Relaxed structures from a DFT study of S on As's site next to Sn on Ga's site in GaAs (F-43m)

They can include metastable forms and reference structures, such as a clean host or a free molecule. Learned potentials proposed many of the starting structures, and made any amorphous part.

A periodic cell (As127Ga127SSn), relaxed in DD-r2SCAN (8.6% exact exchange):
256
Lattice="-11.3151 11.3151 11.3151 11.3151 -11.3151 11.3151 11.3151 11.3151 -11.3151" pbc="T T T"
As 12.71 9.814 -9.814
As 9.813 12.712 -9.814
Ga 11.29 8.432 -8.431
Ga 8.431 11.291 -8.431
As 7.071 7.073 -7.072
As 9.887 9.889 -7.051
As 12.732 7.039 -7.038
As 7.038 12.733 -7.038
Ga 5.661 5.662 -5.662
Ga 14.146 8.48 -5.653
Ga 11.31 11.311 -5.653
Ga 8.479 14.147 -5.653
Ga 11.319 5.636 -5.635
Ga 8.479 8.48 -5.642
Ga 5.635 11.32 -5.635
As 7.091 4.255 -4.254
As 4.254 7.093 -4.254
As 12.732 4.228 -4.228
As 9.907 7.07 -4.238
As 7.069 9.908 -4.238
As 4.227 12.733 -4.228
Ga 5.68 2.845 -2.845
Ga 11.314 2.821 -2.82
Ga 16.975 2.822 -2.822
Ga 2.844 5.681 -2.845
Ga 8.498 5.663 -2.825
Ga 14.145 5.654 -2.825
Ga 5.662 8.499 -2.825
Ga 11.319 8.487 -2.827
Ga 2.82 11.316 -2.82
Ga 8.486 11.32 -2.827
Ga 5.653 14.146 -2.825
Ga 2.821 16.976 -2.822
S 2 2.001 -2.001
As 7.073 1.42 -1.419
As 12.732 1.413 -1.412
As 18.388 1.407 -1.407
As 9.902 4.242 -1.41
As 15.56 4.241 -1.412
As 4.332 4.333 -1.432
As 1.419 7.074 -1.419
As 7.108 7.109 -1.419
As 12.731 7.071 -1.412
As 4.241 9.903 -1.41
As 9.912 9.913 -1.416
As 1.412 12.733 -1.412
As 7.07 12.732 -1.412
As 4.24 15.561 -1.412
As 1.406 18.389 -1.407
Sn 0.183 0.184 -0.184
Ga 5.659 0.006 -0.006
Ga 11.313 0.006 -0.005
Ga 16.967 -0.004 0.005
Ga 8.485 2.831 0.002
Ga 14.143 2.832 0.004
Ga 19.792 2.809 0.033
Ga 2.924 2.925 -0.044
Ga 0.005 5.66 -0.006
Ga 5.714 5.715 0.003
Ga 11.316 5.659 0.004
Ga 2.83 8.486 0.002
Ga 8.508 8.509 0.006
Ga 0.004 11.314 -0.005
Ga 5.658 11.317 0.004
Ga 2.831 14.144 0.004
Ga -0.005 16.969 0.005
Ga 2.807 19.793 0.033
As 7.066 -1.412 1.412
As 12.73 -1.402 1.402
As 18.365 -1.426 1.427
As 4.201 1.396 1.386
As 9.899 1.415 1.414
As 15.557 1.418 1.417
As 1.395 4.202 1.386
As 7.071 4.246 1.415
As 12.73 4.249 1.421
As -1.413 7.067 1.412
As 4.245 7.072 1.415
As 9.902 7.074 1.419
As 1.414 9.9 1.414
As 7.073 9.903 1.419
As -1.403 12.731 1.402
As 4.248 12.731 1.421
As 1.417 15.558 1.417
As -1.428 18.366 1.427
Ga 5.656 -2.83 2.83
Ga 11.309 -2.806 2.806
Ga 16.957 -2.835 2.835
Ga 2.808 -0.033 2.837
Ga 8.481 0.002 2.827
Ga 14.141 0.005 2.828
Ga -0.034 2.809 2.837
Ga 5.631 2.825 2.806
Ga 11.314 2.829 2.828
Ga 16.968 2.832 2.835
Ga 2.824 5.632 2.806
Ga -2.831 5.657 2.83
Ga 8.487 5.655 2.832
Ga 14.142 5.668 2.838
Ga 0.001 8.482 2.827
Ga 5.654 8.488 2.832
Ga 11.316 8.489 2.834
Ga -2.807 11.31 2.806
Ga 2.828 11.315 2.828
Ga 8.488 11.317 2.834
Ga 0.004 14.142 2.828
Ga 5.667 14.143 2.838
Ga -2.836 16.958 2.835
Ga 2.831 16.969 2.835
As 7.072 -4.244 4.244
As 12.733 -4.206 4.206
As 4.249 -1.416 4.25
As 9.895 -1.412 4.241
As 15.553 -1.407 4.246
As 1.406 1.407 4.242
As 7.056 1.417 4.228
As 12.727 1.417 4.244
As -1.418 4.25 4.25
As 4.235 4.236 4.237
As 9.902 4.242 4.243
As 15.553 4.249 4.248
As -4.245 7.073 4.244
As 1.416 7.057 4.228
As 7.07 7.071 4.242
As -1.413 9.896 4.241
As 4.241 9.903 4.243
As 9.902 9.903 4.248
As -4.207 12.734 4.206
As 1.415 12.728 4.244
As -1.408 15.554 4.246
As 4.248 15.554 4.248
As 12.731 7.088 4.259
As 7.087 12.732 4.259
Ga 11.311 -5.6 5.601
Ga 8.476 2.828 5.647
Ga 2.827 8.477 5.647
Ga -5.601 11.312 5.601
Ga 5.663 -5.661 5.661
Ga 8.482 -2.827 5.66
Ga 14.14 -2.816 5.652
Ga 5.658 0 5.659
Ga 11.31 0.002 5.656
Ga 2.821 2.822 5.654
Ga 14.139 2.831 5.661
Ga -5.662 5.664 5.661
Ga -0.001 5.659 5.659
Ga 5.653 5.654 5.651
Ga 11.314 5.657 5.656
Ga -2.828 8.483 5.66
Ga 8.484 8.486 5.658
Ga 0.001 11.312 5.656
Ga 5.655 11.315 5.656
Ga -2.817 14.141 5.652
Ga 2.83 14.14 5.661
As 12.747 -6.982 6.983
As -6.983 12.748 6.982
As 7.077 -7.079 7.079
As 4.248 -4.248 7.076
As 9.899 -4.243 7.07
As 1.417 -1.416 7.072
As 7.072 -1.412 7.074
As 12.724 -1.412 7.073
As -1.417 1.418 7.072
As 4.24 1.412 7.069
As 9.893 1.416 7.067
As -4.249 4.249 7.076
As 1.411 4.241 7.069
As 7.066 4.239 7.067
As 12.726 4.246 7.074
As -7.08 7.078 7.079
As -1.413 7.073 7.074
As 4.238 7.067 7.067
As 9.897 7.065 7.066
As -4.244 9.9 7.07
As 1.415 9.894 7.067
As 7.064 9.899 7.066
As -1.413 12.725 7.073
As 4.245 12.727 7.074
Ga 11.359 -8.39 8.39
Ga -8.391 11.36 8.39
Ga 8.509 -5.683 8.49
Ga 5.667 -2.838 8.487
Ga 11.312 -2.829 8.484
Ga 2.831 -0.004 8.486
Ga 8.487 0 8.487
Ga -0.005 2.832 8.486
Ga 5.653 2.825 8.484
Ga 11.31 2.829 8.483
Ga -2.839 5.668 8.487
Ga 2.824 5.654 8.484
Ga 8.479 5.654 8.484
Ga -5.684 8.51 8.49
Ga -0.001 8.488 8.487
Ga 5.653 8.48 8.484
Ga 11.281 8.478 8.507
Ga -2.83 11.313 8.484
Ga 2.828 11.311 8.483
Ga 8.477 11.282 8.507
As 9.929 -7.113 9.919
As 7.087 -4.258 9.899
As 4.248 -1.421 9.899
As 9.901 -1.415 9.901
As 1.412 1.413 9.897
As 7.07 1.413 9.899
As -1.422 4.249 9.899
As 4.227 4.228 9.897
As 9.898 4.243 9.898
As 7.037 7.039 9.897
As -4.26 7.088 9.899
As 1.412 7.071 9.899
As 9.813 9.814 9.919
As -7.114 9.93 9.919
As -1.416 9.902 9.901
As 4.242 9.899 9.898
Ga 5.655 -5.656 11.315
Ga 2.828 -2.827 11.316
Ga 8.488 -2.833 11.313
Ga 0.004 0.006 11.317
Ga 5.658 -0.003 11.314
Ga -2.828 2.829 11.316
Ga 2.82 2.821 11.315
Ga 8.486 2.827 11.31
Ga 5.635 5.636 11.311
Ga -5.657 5.657 11.315
Ga -0.005 5.659 11.314
Ga 8.43 8.432 11.34
Ga -2.834 8.489 11.313
Ga 2.826 8.487 11.31
As 7.064 -7.065 12.732
As 4.241 -4.242 12.728
As 1.414 -1.413 12.731
As 7.073 -1.419 12.727
As -1.414 1.415 12.731
As 4.241 1.41 12.727
As -4.244 4.242 12.728
As 1.409 4.242 12.727
As 7.069 4.239 12.722
As -7.066 7.065 12.732
As -1.42 7.074 12.727
As 4.238 7.07 12.722
Ga 5.654 -2.832 14.143
Ga 2.83 -0.002 14.144
Ga -0.003 2.831 14.144
Ga 5.662 2.826 14.132
Ga -2.833 5.655 14.143
Ga 2.825 5.663 14.132
As 4.254 4.255 15.538
As 4.245 -1.415 15.559
As 1.419 1.42 15.556
As -1.416 4.246 15.559
Ga 2.844 2.846 16.95
Ga 2.824 -2.805 16.998
Ga 0.005 0.006 16.97
Ga -2.807 2.825 16.998
As 1.395 -1.385 18.428
As -1.386 1.396 18.428

A periodic cell (As127Ga127SSn, charge +2), relaxed in r2SCAN:
256
Lattice="-11.3357 11.3357 11.3357 11.3357 -11.3357 11.3357 11.3357 11.3357 -11.3357" pbc="T T T"
Sn 11.311 11.312 -11.311
Ga 11.3 8.464 -8.463
Ga 8.463 11.301 -8.463
As 7.081 7.082 -7.082
As 12.76 7.076 -7.076
As 9.917 9.918 -7.069
As 7.075 12.761 -7.076
Ga 5.664 5.664 -5.664
Ga 11.329 5.66 -5.66
Ga 8.491 8.491 -5.654
Ga 5.66 11.329 -5.66
Ga 11.334 11.334 -5.645
As 7.089 4.253 -4.253
As 18.416 4.252 -4.252
As 4.252 7.089 -4.253
As 4.252 18.417 -4.252
As 12.752 4.25 -4.25
As 9.918 7.083 -4.247
As 7.082 9.919 -4.247
As 4.249 12.752 -4.25
Ga 5.692 2.832 -2.832
Ga 11.335 2.833 -2.833
Ga 16.984 2.845 -2.844
Ga 2.832 5.692 -2.832
Ga 8.503 5.666 -2.828
Ga 14.164 5.67 -2.835
Ga 5.666 8.503 -2.828
Ga 11.332 8.5 -2.828
Ga 2.832 11.336 -2.833
Ga 8.499 11.333 -2.828
Ga 5.67 14.164 -2.835
Ga 2.844 16.984 -2.844
S 1.468 1.469 -1.468
As 7.098 1.417 -1.417
As 12.751 1.416 -1.416
As 18.397 1.419 -1.419
As 4.255 4.255 -1.439
As 9.922 4.251 -1.416
As 15.579 4.254 -1.417
As 1.417 7.098 -1.417
As 7.081 7.082 -1.417
As 12.751 7.085 -1.416
As 4.251 9.922 -1.416
As 9.915 9.916 -1.415
As 1.416 12.751 -1.416
As 7.085 12.752 -1.416
As 4.254 15.58 -1.417
As 1.419 18.397 -1.419
Ga 5.697 0 0
Ga 11.337 -0.001 0.002
Ga 16.98 -0.002 0.002
Ga 8.513 2.837 0.004
Ga 14.163 2.836 -0.001
Ga 2.891 2.892 0.044
Ga 19.779 2.876 -0.03
Ga 0 5.698 0
Ga 5.672 5.672 0.011
Ga 11.337 5.669 0.001
Ga 2.836 8.513 0.004
Ga 8.5 8.5 0.003
Ga -0.002 11.338 0.002
Ga 5.668 11.337 0.001
Ga 11.334 11.334 -0.002
Ga 2.836 14.164 -0.001
Ga -0.002 16.981 0.002
Ga 2.875 19.78 -0.03
As 7.092 -1.419 1.42
As 12.75 -1.42 1.42
As 18.404 -1.418 1.418
As 4.257 1.405 1.411
As 9.922 1.416 1.417
As 15.578 1.418 1.419
As 1.404 4.257 1.411
As 7.089 4.252 1.416
As 12.752 4.254 1.419
As -1.42 7.093 1.42
As 4.251 7.09 1.416
As 9.919 7.084 1.416
As 1.415 9.923 1.417
As 7.084 9.919 1.416
As -1.42 12.751 1.42
As 4.253 12.752 1.419
As 1.417 15.578 1.419
As -1.419 18.404 1.418
As 1.521 -1.495 1.495
As -1.496 1.522 1.495
Ga 5.677 -2.834 2.834
Ga 11.332 -2.836 2.836
Ga 16.99 -2.845 2.845
Ga 8.507 0.003 2.835
Ga 14.163 -0.003 2.836
Ga 5.675 2.85 2.839
Ga 11.338 2.832 2.832
Ga 16.992 2.833 2.833
Ga -2.835 5.678 2.834
Ga 2.849 5.676 2.839
Ga 8.506 5.671 2.835
Ga 14.171 5.67 2.834
Ga 0.003 8.508 2.835
Ga 5.67 8.507 2.835
Ga 11.339 8.5 2.828
Ga -2.836 11.333 2.836
Ga 2.832 11.339 2.832
Ga 8.5 11.339 2.828
Ga -0.003 14.164 2.836
Ga 5.669 14.171 2.834
Ga -2.845 16.99 2.845
Ga 2.832 16.992 2.834
Ga 2.876 0.03 2.891
Ga 0.03 2.876 2.891
As 7.082 1.416 4.247
As 9.918 4.246 4.246
As 1.416 7.083 4.247
As 7.084 7.084 4.249
As 4.246 9.918 4.246
As 9.916 9.916 4.243
As 7.087 -4.251 4.252
As 12.752 -4.254 4.254
As 4.268 -1.424 4.269
As 9.919 -1.416 4.251
As 15.582 -1.417 4.253
As 1.419 1.419 4.274
As 12.751 1.416 4.251
As -1.425 4.269 4.269
As 4.252 4.252 4.255
As 15.584 4.252 4.252
As -4.252 7.087 4.252
As 12.752 7.089 4.253
As -1.417 9.92 4.251
As -4.255 12.753 4.254
As 1.416 12.752 4.251
As 7.088 12.752 4.253
As -1.418 15.583 4.253
As 4.251 15.584 4.252
Ga 5.663 -5.663 5.663
Ga 11.324 -5.663 5.663
Ga 2.832 -2.833 5.679
Ga 8.5 -2.829 5.665
Ga 14.164 -2.832 5.67
Ga 5.679 0.006 5.681
Ga 11.334 0.002 5.667
Ga -2.834 2.833 5.679
Ga 2.844 2.845 5.687
Ga 8.502 2.835 5.666
Ga 14.17 2.829 5.665
Ga -5.664 5.664 5.663
Ga 0.006 5.68 5.681
Ga 5.672 5.673 5.672
Ga 11.341 5.655 5.656
Ga -2.83 8.501 5.665
Ga 2.835 8.502 5.666
Ga 8.501 8.502 5.658
Ga -5.664 11.325 5.663
Ga 0.001 11.335 5.667
Ga 5.654 11.342 5.656
Ga -2.833 14.164 5.67
Ga 2.828 14.171 5.665
As 12.774 -7.08 7.081
As 4.251 -4.252 7.087
As 9.92 -4.246 7.084
As 1.417 -1.419 7.093
As 7.09 -1.417 7.089
As 12.751 -1.414 7.084
As -1.419 1.418 7.093
As 4.254 1.417 7.091
As 9.916 1.417 7.082
As 7.083 4.249 7.084
As 12.752 4.244 7.082
As -4.253 4.252 7.087
As 1.416 4.254 7.091
As -1.418 7.09 7.089
As 4.248 7.084 7.084
As 9.911 7.067 7.067
As -4.246 9.92 7.084
As 1.416 9.917 7.082
As 7.066 9.911 7.067
As 12.74 9.925 7.079
As 9.925 12.74 7.079
As -7.081 12.775 7.081
As -1.414 12.752 7.084
As 4.244 12.752 7.082
Ga 11.292 -8.444 8.444
Ga -8.444 11.292 8.444
Ga 8.497 -5.66 8.486
Ga 5.669 -2.833 8.5
Ga 11.332 -2.823 8.499
Ga 2.836 0.001 8.508
Ga 8.503 0.003 8.503
Ga 0 2.836 8.508
Ga 5.67 2.835 8.507
Ga 11.336 2.828 8.499
Ga -2.834 5.67 8.5
Ga 2.834 5.67 8.507
Ga 8.502 5.656 8.503
Ga 11.365 8.444 8.46
Ga -5.661 8.497 8.486
Ga 0.003 8.504 8.503
Ga 5.656 8.502 8.503
Ga -2.823 11.332 8.499
Ga 2.828 11.337 8.5
Ga 8.444 11.366 8.46
As 9.84 9.841 9.814
As 9.925 -7.078 9.931
As 7.088 -4.253 9.919
As 4.253 -1.419 9.919
As 9.918 -1.413 9.92
As 1.416 1.416 9.92
As 7.085 1.416 9.92
As 4.249 4.25 9.919
As 9.916 4.243 9.918
As -1.42 4.254 9.919
As -4.254 7.089 9.919
As 1.416 7.085 9.92
As 7.076 7.076 9.911
As -7.079 9.925 9.931
As -1.414 9.919 9.92
As 4.242 9.917 9.918
Ga 5.654 -5.656 11.33
Ga 2.832 -2.832 11.332
Ga 8.5 -2.828 11.332
Ga 5.668 -0.001 11.334
Ga -2.833 2.832 11.332
Ga 2.832 2.833 11.335
Ga 8.499 2.828 11.339
Ga -5.657 5.655 11.33
Ga -0.001 5.669 11.334
Ga 5.66 5.66 11.342
Ga -2.828 8.5 11.332
Ga 2.827 8.5 11.339
Ga 8.463 8.464 11.371
As 1.415 -1.417 12.749
As -1.418 1.416 12.749
As 4.251 1.416 12.749
As 1.416 4.251 12.749
As 7.066 -7.067 12.76
As 4.246 -4.245 12.753
As 7.084 -1.416 12.752
As -4.246 4.246 12.753
As 7.082 4.247 12.753
As -7.068 7.067 12.76
As -1.417 7.084 12.752
As 4.246 7.083 12.753
Ga 5.67 -2.835 14.165
Ga 2.836 -0.003 14.158
Ga -0.004 2.837 14.158
Ga 5.666 2.829 14.168
Ga -2.836 5.671 14.165
Ga 2.828 5.666 14.168
As 4.251 -1.415 15.582
As 1.417 1.417 15.573
As -1.416 4.252 15.582
As 4.252 4.253 15.582
Ga 2.849 -2.838 16.996
Ga 0 0 16.974
Ga -2.839 2.85 16.996
Ga 2.832 2.832 16.979

A periodic cell (As127Ga127SSn), relaxed in r2SCAN:
256
Lattice="-11.3357 11.3357 11.3357 11.3357 -11.3357 11.3357 11.3357 11.3357 -11.3357" pbc="T T T"
As 12.735 9.833 -9.833
As 9.832 12.736 -9.832
Ga 11.311 8.448 -8.448
Ga 8.447 11.312 -8.447
As 7.085 7.086 -7.085
As 12.755 7.052 -7.051
As 9.906 9.907 -7.064
As 7.05 12.756 -7.051
Ga 5.672 5.673 -5.672
Ga 8.495 8.496 -5.653
Ga 14.171 8.496 -5.663
Ga 11.331 11.332 -5.663
Ga 8.494 14.173 -5.663
Ga 11.34 5.646 -5.646
Ga 5.645 11.341 -5.646
As 7.105 4.263 -4.262
As 4.261 7.106 -4.262
As 12.755 4.236 -4.235
As 9.925 7.083 -4.246
As 7.082 9.926 -4.246
As 4.234 12.756 -4.235
Ga 5.691 2.851 -2.85
Ga 2.85 5.692 -2.85
Ga 11.335 2.826 -2.825
Ga 17.006 2.827 -2.827
Ga 8.513 5.674 -2.831
Ga 14.171 5.664 -2.83
Ga 5.672 8.514 -2.831
Ga 11.34 8.502 -2.832
Ga 2.825 11.336 -2.825
Ga 8.501 11.341 -2.832
Ga 5.663 14.172 -2.83
Ga 2.826 17.007 -2.827
S 1.997 1.999 -1.998
As 7.086 1.422 -1.422
As 12.756 1.415 -1.415
As 18.421 1.41 -1.41
As 9.92 4.25 -1.412
As 15.588 4.249 -1.414
As 4.339 4.34 -1.436
As 1.421 7.087 -1.422
As 7.121 7.122 -1.421
As 12.754 7.084 -1.415
As 4.249 9.922 -1.412
As 9.93 9.931 -1.418
As 1.414 12.757 -1.415
As 7.083 12.755 -1.415
As 4.248 15.59 -1.414
As 1.409 18.422 -1.41
Sn 0.187 0.189 -0.188
Ga 5.67 0.006 -0.006
Ga 11.333 0.005 -0.005
Ga 16.998 -0.004 0.004
Ga 8.501 2.836 0.002
Ga 14.169 2.837 0.004
Ga 19.827 2.814 0.034
Ga 2.931 2.932 -0.043
Ga 0.005 5.671 -0.006
Ga 5.724 5.725 0.003
Ga 11.336 5.67 0.004
Ga 2.835 8.502 0.002
Ga 8.523 8.525 0.006
Ga 0.004 11.334 -0.005
Ga 5.668 11.337 0.004
Ga 2.836 14.17 0.004
Ga -0.005 17 0.004
Ga 2.813 19.828 0.034
As 7.079 -1.414 1.415
As 12.753 -1.404 1.405
As 18.399 -1.428 1.429
As 4.21 1.398 1.389
As 9.917 1.417 1.416
As 15.585 1.42 1.419
As 1.397 4.211 1.389
As 7.084 4.254 1.418
As 12.753 4.256 1.424
As -1.415 7.08 1.415
As 4.252 7.085 1.418
As 9.92 7.087 1.422
As 1.416 9.918 1.416
As 7.086 9.921 1.422
As -1.406 12.755 1.405
As 4.255 12.754 1.424
As 1.419 15.586 1.419
As -1.43 18.401 1.429
Ga 5.667 -2.835 2.835
Ga 11.329 -2.811 2.812
Ga 16.988 -2.84 2.84
Ga 2.813 -0.033 2.843
Ga 8.496 0.002 2.832
Ga 14.167 0.005 2.834
Ga -0.035 2.814 2.843
Ga 5.642 2.83 2.811
Ga 11.334 2.834 2.833
Ga 16.998 2.837 2.841
Ga 2.829 5.643 2.811
Ga -2.836 5.668 2.835
Ga 8.502 5.665 2.838
Ga 14.168 5.678 2.844
Ga 0.001 8.497 2.832
Ga 5.664 8.503 2.838
Ga 11.337 8.504 2.839
Ga -2.812 11.33 2.811
Ga 2.833 11.335 2.833
Ga 8.503 11.338 2.839
Ga 0.004 14.168 2.834
Ga 5.677 14.169 2.844
Ga -2.841 16.989 2.84
Ga 2.836 16.999 2.841
As 12.756 -4.214 4.214
As 9.913 -1.415 4.249
As 1.409 1.41 4.249
As 7.069 1.419 4.235
As 4.243 4.244 4.245
As 1.418 7.07 4.235
As 7.083 7.084 4.25
As -1.416 9.914 4.249
As -4.215 12.758 4.214
As 7.085 -4.251 4.252
As 4.257 -1.419 4.258
As 15.581 -1.409 4.253
As 12.75 1.419 4.252
As 9.92 4.249 4.25
As -1.421 4.258 4.258
As 15.581 4.256 4.256
As -4.252 7.086 4.252
As 12.754 7.101 4.267
As 4.248 9.921 4.25
As 9.92 9.921 4.256
As 1.418 12.751 4.252
As 7.1 12.755 4.266
As -1.411 15.583 4.253
As 4.255 15.583 4.256
Ga 11.332 -5.611 5.611
Ga -5.612 11.333 5.611
Ga 5.673 -5.671 5.671
Ga 8.497 -2.832 5.671
Ga 14.165 -2.821 5.663
Ga 5.668 0 5.669
Ga 11.331 0.002 5.666
Ga 2.826 2.827 5.665
Ga 8.491 2.833 5.658
Ga 14.165 2.837 5.672
Ga -5.672 5.674 5.671
Ga -0.001 5.67 5.669
Ga 5.664 5.665 5.662
Ga 11.335 5.667 5.667
Ga -2.833 8.498 5.671
Ga 2.832 8.493 5.658
Ga 8.5 8.501 5.668
Ga 0.001 11.332 5.666
Ga 5.665 11.336 5.666
Ga -2.822 14.167 5.663
Ga 2.835 14.166 5.672
As 12.771 -6.995 6.996
As -6.996 12.772 6.996
As 7.09 -7.092 7.092
As 4.255 -4.256 7.089
As 9.917 -4.251 7.083
As 1.419 -1.419 7.085
As 7.085 -1.415 7.087
As 12.747 -1.414 7.086
As -1.42 1.42 7.085
As 4.248 1.415 7.082
As 9.911 1.418 7.08
As 1.414 4.249 7.082
As 7.079 4.247 7.08
As -4.257 4.256 7.089
As 12.749 4.254 7.087
As -7.093 7.091 7.092
As -1.416 7.086 7.087
As 4.246 7.08 7.08
As 9.915 7.078 7.078
As -4.252 9.918 7.082
As 1.417 9.912 7.08
As 7.077 9.916 7.078
As -1.415 12.748 7.086
As 4.253 12.75 7.087
Ga 11.378 -8.404 8.404
Ga -8.405 11.379 8.404
Ga 8.524 -5.693 8.506
Ga 5.677 -2.843 8.503
Ga 11.333 -2.834 8.5
Ga 2.836 -0.004 8.502
Ga 8.502 0 8.502
Ga -0.005 2.837 8.502
Ga 5.663 2.83 8.5
Ga 11.331 2.835 8.499
Ga -2.844 5.678 8.503
Ga 2.829 5.664 8.5
Ga 8.494 5.664 8.499
Ga -5.694 8.525 8.506
Ga -0.001 8.503 8.502
Ga 5.663 8.496 8.499
Ga 11.301 8.493 8.522
Ga -2.835 11.334 8.5
Ga 2.833 11.332 8.499
Ga 8.491 11.302 8.522
As 9.946 -7.125 9.938
As 7.1 -4.266 9.917
As 4.255 -1.423 9.918
As 9.919 -1.418 9.919
As 1.414 1.415 9.915
As 7.083 1.415 9.917
As 4.234 4.236 9.915
As -1.424 4.256 9.918
As 9.916 4.251 9.916
As -4.267 7.101 9.917
As 1.414 7.084 9.917
As 7.05 7.052 9.915
As 9.832 9.833 9.935
As -7.126 9.947 9.938
As -1.419 9.92 9.919
As 4.25 9.917 9.916
Ga 5.665 -5.666 11.336
Ga 2.833 -2.832 11.336
Ga 8.503 -2.838 11.334
Ga 0.004 0.005 11.337
Ga 5.668 -0.003 11.334
Ga -2.833 2.834 11.336
Ga 2.825 2.826 11.335
Ga 8.501 2.832 11.331
Ga 5.645 5.646 11.331
Ga -5.667 5.667 11.336
Ga -0.005 5.67 11.334
Ga -2.839 8.504 11.334
Ga 2.831 8.502 11.331
Ga 8.447 8.448 11.359
As 7.082 4.247 12.745
As 4.246 7.083 12.746
As 7.077 -7.078 12.755
As 4.248 -4.25 12.751
As 1.416 -1.416 12.754
As 7.086 -1.421 12.751
As -1.417 1.417 12.754
As 4.249 1.413 12.75
As -4.251 4.249 12.751
As 1.412 4.25 12.75
As -7.079 7.078 12.755
As -1.423 7.087 12.751
Ga 5.664 -2.837 14.168
Ga 2.835 -0.002 14.17
Ga -0.003 2.836 14.17
Ga 5.672 2.831 14.157
Ga -2.838 5.665 14.168
Ga 2.83 5.674 14.157
As 4.252 -1.417 15.587
As 1.421 1.422 15.584
As -1.419 4.254 15.587
As 4.261 4.263 15.566
Ga 2.829 -2.811 17.029
Ga 0.005 0.006 17.001
Ga -2.812 2.83 17.029
Ga 2.85 2.851 16.98
As 1.397 -1.389 18.461
As -1.39 1.398 18.461
